At the HSE level, ZnInAl2As3Se in No. 160 shows an energy of formation of -0.59 eV per atom. At the r²SCAN level, LuBi3O6 in P1 shows an energy of formation of -1.86 eV per atom. According to r²SCAN, Mg4RhZn in No. 97 has an energy of formation of -0.30 eV per atom. At the r²SCAN level, GeSiP2H2 in Cm shows an energy of formation of -0.05 eV per atom.